DFT results

Compound  Space group  System  Functional  Result
Al₂GaScN₄  P3m1  -  DFT (PBEsol)  heat of formation -1.28 eV/atom
Li2CrF6  P42/mnm  +0.5% uniaxial strain along [001]  DFT (PBEsol)  largest local spin magnetic moment μ_spin 1.918 μB; strain energy -0.026 meV/atom; uniaxial stress (tension positive) 0.464 GPa
Ti₄CN₃  Pm-3m  constrained to the Zr₄CN₃ lattice  DFT (PBEsol)  average nearest-neighbor distance 2.290 angstrom; average of the 6 shortest interatomic distances from the Ti site 2.290 angstrom
zinc blende aluminium arsenide  F-43m  -1.5% isotropic strain within the (001) plane  DFT (LDA)  strain energy 3.554 meV/atom; direction-averaged in-plane stress σip (positive for tension) -1.724 GPa